Calculated properties

| Crystal | System | Functional | Remark | Result |
|---|---|---|---|---|
| polar orthorhombic (Pca21) ZrO$_{2}$ with La on 6.25% of the cation sites and Nb on 6.25% of the cation sites | (001) film, ε$_{xx}$ = ε$_{yy}$ = -2%, single SQS cell (Zr$_{28}$La$_{2}$Nb$_{2}$O$_{64}$), lowest unconstrained switching pathway found, 32 f.u. switched | PBEsol | not checked against measurements | energy barrier for polarization reversal 14.9 meV per formula unit |
| polar Pca2₁ phase of Hf$_{0.75}$Zr$_{0.25}$O$_{2}$ with 6.25 cat.% Sc and compensating vacancies on 1.56% of O sites | stress-free, single Hf$_{23}$Zr$_{7}$Sc$_{2}$O$_{63}$ special quasirandom structure, collective polarization reversal through the Pbcm intermediate with oxygen crossing the cation planes | r2SCAN | not checked against measurements | energy barrier for polarization reversal 169.4 meV per formula unit; reaction energy of polarization switching, E$_{final}$ − E$_{initial}$, without dopant rearrangement 1.0 meV per formula unit; switched charge density along c divided by two (P$_{s}$) 68.2 μC cm⁻² |
| Y/H co-substituted polar orthorhombic ZrO$_{2}$, Y at 6.25% of the cation sublattice and H at 3.12% of the anion sublattice | stress-free, single Zr$_{30}$Y$_{2}$O$_{62}$H$_{2}$ special quasirandom structure, collective polarization reversal through the Pbcm intermediate with oxygen crossing the cation planes | r2SCAN | not checked against measurements | energy barrier for polarization reversal 137.5 meV per formula unit; reaction energy of polarization switching, E$_{final}$ − E$_{initial}$, without dopant rearrangement 0.0 meV per formula unit; switched charge density along c divided by two (P$_{s}$) 66.9 μC cm⁻² |
| Zr-doped wurtzite AlN with Zr on 6.25% of cation sites and charge-compensating vacancies on 2.08% of cation sites | (0001) film, ε$_{xx}$ = ε$_{yy}$ = +2%, single SQS cell (Al$_{44}$Zr$_{3}$N$_{48}$), lowest unconstrained switching pathway found, 48 f.u. switched | r2SCAN | not checked against measurements | energy barrier for polarization reversal 64.0 meV per formula unit |
| Ca-doped wurtzite ZnO with Ca on 25% of cation sites | (0001) film, ε$_{xx}$ = ε$_{yy}$ = -2%, single SQS cell (Zn$_{36}$Ca$_{12}$O$_{48}$), lowest unconstrained switching pathway found, 48 f.u. switched | r²SCAN+rVV10 | not checked against measurements | energy barrier for polarization reversal 49.6 meV per formula unit |
| polar orthorhombic Hf$_{0.75}$Zr$_{0.25}$O$_{2}$ with Ge substituting for 6.25% of the cations | stress-free, single Hf$_{23}$Zr$_{7}$Ge$_{2}$O$_{64}$ special quasirandom structure, collective polarization reversal through the Pbcm intermediate with oxygen crossing the cation planes | LDA | not checked against measurements | energy barrier for polarization reversal 156.5 meV per formula unit; reaction energy of polarization switching, E$_{final}$ − E$_{initial}$, without dopant rearrangement 0.1 meV per formula unit; switched charge density along c divided by two (P$_{s}$) 75.1 μC cm⁻² |
| polar orthorhombic HfO$_{2}$ with Ti substituting for 12.5% of the cations | (111)-oriented film at 0% epitaxial strain, biaxial, one Hf$_{28}$Ti$_{4}$O$_{64}$ special quasirandom structure, uniform switching in which polar layers become spacers and vice versa | HSE06 on r²SCAN+rVV10 geometries | not checked against measurements; may be too low, as this method's own top may lie elsewhere | energy barrier for polarization reversal 22.2 meV per formula unit |
| polar Pca2₁ phase of ZrO$_{2}$ with 6.25 cat.% Ga and compensating vacancies on 1.56% of O sites | ε = +1% (biaxial), (111) film, Zr$_{30}$Ga$_{2}$O$_{63}$ SQS supercell, uniform P reversal, oxygen moving across the cation planes via a Pbcm structure | r²SCAN+rVV10 | not checked against measurements | energy barrier for polarization reversal 138.0 meV per formula unit; reaction energy of polarization switching, E$_{final}$ − E$_{initial}$, without dopant rearrangement 12.3 meV per formula unit; switched charge density along c divided by two (P$_{s}$) 73.1 μC cm⁻²; spontaneous polarization in the film thickness direction 42.1 μC cm⁻² |
| polar orthorhombic (Pca21) HfO2 with C on 1.56% of the anion sites and compensating vacancies on 1.56% of the O sites | stress-free, Hf32CO62 cell, lowest unconstrained path found for polarization reversal in 32 formula units | HSE06 on r²SCAN+rVV10 geometries | not checked against measurements | energy barrier for polarization reversal 44.7 meV per formula unit |
| polar Pca2₁ phase of HfO$_{2}$ with 6.25 cat.% Gd and compensating vacancies on 1.56% of O sites | (001) film, ε$_{xx}$ = ε$_{yy}$ = -1%, single SQS cell (Hf$_{30}$Gd$_{2}$O$_{63}$), lowest unconstrained switching pathway found, 32 f.u. switched | r2SCAN | not checked against measurements; the path passes a structure below both polar states | energy barrier for polarization reversal 31.7 meV per formula unit |
| polar Pca2₁ phase of ZrO$_{2}$ with 6.25 cat.% La and compensating vacancies on 1.56% of O sites | (001)-oriented film at -3% epitaxial strain, biaxial, one Zr$_{30}$La$_{2}$O$_{63}$ special quasirandom structure, uniform switching in which polar layers become spacers and vice versa | HSE06 on r²SCAN+rVV10 geometries | not checked against measurements | energy barrier for polarization reversal 45.5 meV per formula unit |
| polar orthorhombic (Pca21) HfO$_{2}$ with Y on 12.5% of the cation sites and Mo on 6.25% of the cation sites | σ = 0, one Hf$_{26}$Y$_{4}$Mo$_{2}$O$_{64}$ SQS supercell, coherent polarization reversal with polar/spacer layer exchange | r²SCAN+rVV10 | not checked against measurements; another path to the same state is lower | energy barrier for polarization reversal 73.2 meV per formula unit |